Calculated properties

## LaSc2Ag2 (space group P4/mbm)
r²SCAN results
nearest-neighbour spacing d(Ag–Ag): 2.90 Å
NN Sc–Ag separation: 2.95 Å
NN La–Ag separation: 3.23 Å

## Na8Mn4O11 (space group No. 1)
r2SCAN+U results
NN Mn–O separation: 1.90 Å
NN Na–O separation: 2.22 Å

## YbMgGa4 (space group No. 187)
r²SCAN results
nearest-neighbour spacing d(Ga–Ga): 2.59 Å
NN Mg–Ga separation: 2.86 Å
NN Yb–Ga separation: 2.91 Å

## CeSc3S6 (space group No. 11)
r²SCAN results
NN Sc–S separation: 2.51 Å
NN Ce–S separation: 2.87 Å

## UCuSn (space group No. 194)
r²SCAN results
NN Cu–Sn separation: 2.63 Å
NN U–Cu separation: 3.24 Å

## Mn2Pd8Bi (space group C2/m)
r²SCAN results
NN Mn–Pd separation: 2.66 Å
NN Pd–Bi separation: 2.77 Å

## Ba6Te3SeBr2 (space group C2/m)
r2SCAN+rVV10 results
NN Ba–Se separation: 3.30 Å
NN Ba–Te separation: 3.39 Å
NN Ba–Br separation: 3.40 Å

## Fr2NaCeBr6 (space group No. 225)
r2SCAN+U results
NN Ce–Br separation: 2.90 Å
NN Na–Br separation: 2.90 Å
NN Fr–Br separation: 4.10 Å